At the GGA-PBEsol level, Rb3Cr3Te5S [Cm] (remark: doubtful) shows an electron effective mass of 0.34 m_e.

At the GGA-PBEsol level, Sr2ZnCdO2S2 [Cm] shows an electron effective mass of 0.26 m_e.

According to optPBE-vdW, Be2Hg2Se3S [Pm] has an electron effective mass of 0.11 m_e.

At the r²SCAN level, LaY2C3O9F3 [Amm2, #38] (remark: doubtful) shows an electron effective mass of 8.22 m_e.

At the HSEsol level, Sn3GeSi6 [R3m, #160] shows an electron effective mass of 0.26 m_e.

At the SCAN+rVV10 level, LaPdSb [F-43m] shows an electron effective mass of 0.42 m_e.

According to GGA-PBEsol, ScAlO3 (scandium aluminate) [Pmn21, #31] has an electron effective mass of 0.58 m_e.

According to HSE, RbSnH [Ama2, #40] has an electron effective mass of 0.18 m_e.